Task: estimate the HSE06 result for ordered Hg0.5Cd0.5As2 (No. 22).
Answer: calculated electronic band gap 0.22 eV

Task: estimate the r2SCAN result for ordered Hf0.5Zr0.5NI0.5Br0.5 (No. 6).
Answer: shear modulus 22 GPa and E 52 GPa

Task: estimate the r2SCAN result for MoTeO6 (Pc).
Answer: shear modulus 87 GPa and E 194 GPa

Q: What does r2SCAN give for Ni3Si2 (Cmcm)?
A: The K_0 is 208 GPa.

Q: What does r2SCAN give for Ti6Pd7Al16 (No. 107) (remark: the magnetic order is undecided)?
A: The maximum local moment m_max is 0.94 Bohr magnetons, the magnetisation μ_0M is 0.07 T, the Fermi-level spin polarization magnitude is 18 % and the ferromagnetic stabilization energy relative to the lowest competing magnetic order is 7 meV per magnetic atom.

Task: estimate the PBEsol result for Li2In (No. 191) (compare: structure).
Answer: V_PBEsol 17.93 Å³ per atom and E_f (PBEsol) -0.297 eV/atom

Task: estimate the r2SCAN+rVV10 result for the (112) surface of BeCdSn2As4 (I-42m) (remark: may be polar).
Answer: γ_surf 0.93 J/m2

Task: estimate the r2SCAN+rVV10 result for Si3Se2S4 (No. 72).
Answer: atomic volume 25.5 Å³ per atom

Task: estimate the r2SCAN result for Nb3O7 (No. 12).
Answer: K_0 176 GPa

Task: estimate the HSE06 result for Ba3AsCl3 (No. 221).
Answer: calculated electronic band gap 1.61 eV

Q: What does r2SCAN give for Li2SrBr4 (No. 2)?
A: The shear modulus is 7 GPa and the E is 19 GPa.

Task: estimate the PBEsol result for YZrN2 (No. 166).
Answer: formation energy per atom -1.90 eV/atom

Task: estimate the r2SCAN result for TiCuAg2 (No. 129).
Answer: atomic volume 15.8 Å³ per atom

Task: estimate the r2SCAN result for ordered OsGa0.5Al1.5 (No. 5).
Answer: shear modulus 123 GPa and E 307 GPa

Q: What does RPBE give for a (0 0 1) slab of LiMn31Si8B12 (No. 6)?
A: The E_ads(N) from RPBE is -1.04 eV.

Q: What does the study of doping limits (r2SCAN, against HSE06's band edges) give for ordered In0.5Al0.5BO3 (No. 148)?
A: The CBM energy minus n-type Fermi-level pinning energy is 0.38 eV and the p-type doping limit relative to the valence band maximum is 0.93 eV.